Within r2SCAN+rVV10, Nb1 Se1 Te1 (space group R3m) is found to have a layer strain upon isolation from the bulk of 0.0 %, an interlayer spacing in the crystal of 6.69 Å and a shortest distance between atoms in adjacent layers of 3.82 Å. Within HSE06, substitutional F on the C site (F_C) in 4H-SiC is found to have a charge-state transition level (+/3+) referenced to the VBM of 1.11 eV, a charge-state transition level (+/3+) under the CBM of 2.03 eV, a charge-state transition level (0/+) referenced to the VBM of 2.86 eV, a charge-state transition level (0/+) under the CBM of 0.28 eV, a charge-state transition level (-/0) referenced to the VBM of 3.02 eV and a charge-state transition level (-/0) under the CBM of 0.12 eV. The (010) surface of As1 F1 O4 Zr1 (space group C2/m) (terminated by O over ZrAsO2F, from the bulk band edges) was studied in r2SCAN, where its conduction band minimum below the vacuum level equals 3.96 eV. Within HSE06, a Cu vacancy defect (Vac_Cu) in ordered CuAlTe1.5Se0.5 (space group C2) is found to have a charge-state transition level (-/0) referenced to the VBM of 0.06 eV and a charge-state transition level (-/0) under the CBM of 1.99 eV. The (0001) surface of HgGa4P4Se (space group R3m) (ending in half a plane of Hg over P, from the bulk band edges) was studied in HSE06, where its ionization potential equals 4.43 eV. A dilute Al solute in Pd4S (space group P-421c) was studied in r2SCAN (remark: it replaces S), where its solution energy referenced to the solute chemical potential at saturation equals 1.03 eV and its relaxation volume ΔV_rel equals 0.6 Å³ per solute atom. The (100) surface of DyFe2SiC (space group Cmcm) (ending in DyFe2SiC over DyFe2SiC) was studied in r2SCAN, where its outward relaxation of surface Dy atoms relative to the slab center equals -0.15 Å, its outward relaxation of surface Fe atoms relative to the slab center equals -0.11 Å, its outward relaxation of surface Si atoms relative to the slab center equals 0.06 Å and its outward relaxation of surface C atoms relative to the slab center equals -0.02 Å. Within HSE06, the (001) surface of Ba2 O17 P6 (space group P2_1) (terminated by a half-occupied layer of O over O, a half-occupied layer of P, O, O, a half-occupied layer of O and O, from the bulk band edges) is found to have a conduction band minimum below the vacuum level of 2.10 eV. Within r2SCAN, the (100) surface of Au1 Lu1 Ni4 (space group F-43m) (terminated by a half-occupied layer of Au over 2 Ni) is found to have a work function of 4.73 eV. TaMoO4 (space group Cmmm) was studied in r2SCAN+U, where its net spin moment equals 0.00 μB per atom. Within r2SCAN+rVV10 with HSE06 band edges, a S-on-Cd antisite (S_Cd) in ordered Mg0.2Cd0.8S (space group I-4) (growth conditions most conducive to defect formation) is found to have an energy of defect formation with the Fermi level at the gap centre of 2.21 eV. Within r2SCAN, a random solid solution of Co2Fe0.25Hf0.75Al (space group Fm-3m) is found to have a heat of mixing of 39.6 meV/atom, an Ω (regular solution model) of 0.845 eV per shared site, a spin magnetisation per atom of 0.50 μB per atom, a ρ_calc of 9.35 g/cm³ and an excess volume relative to Vegard's law of -0.6 %. The (110) surface of ordered In0.75Al0.25Sb (space group I-42m) (terminated by InAlSb2 over Sb, from the bulk band edges) was studied in HSE06, where its ionization potential equals 4.96 eV. Within HSE06, Fe on Ga's site next to S on O's site in beta-Ga2O3 (space group C2/m) is found to have a charge-state transition level (0/2+) referenced to the VBM of 1.58 eV, a charge-state transition level (0/2+) under the CBM of 2.60 eV, a charge-state transition level (-/0) referenced to the VBM of 3.61 eV and a charge-state transition level (-/0) under the CBM of 0.57 eV. The (10-10) surface of As3 Sc4 Te1 (space group P6_3/mmc) (terminated by Sc2As2Te over Sc4As2) was studied in r2SCAN, where its isotropic surface stress f (tensile positive) equals -0.2 N/m. A W vacancy defect (Vac_W) in ordered W0.5Mo0.5S2 (space group Amm2) was studied in r2SCAN+rVV10 with HSE06 band edges (remark: further charges may be stable), where its charge-state transition level (-/0) referenced to the VBM equals 0.40 eV, its charge-state transition level (-/0) under the CBM equals 1.13 eV, its charge-state transition level (2-/-) referenced to the VBM equals 0.79 eV, its charge-state transition level (2-/-) under the CBM equals 0.74 eV, its charge-state transition level (3-/2-) referenced to the VBM equals 1.30 eV and its charge-state transition level (3-/2-) under the CBM equals 0.23 eV.